First-principles data

PdSi (Pnma), rearranged defect that replaces one Pd with C by r2SCAN meta-GGA → off-site displacement of C relative to the nearest Pd site of the defect-free lattice 1.16 Å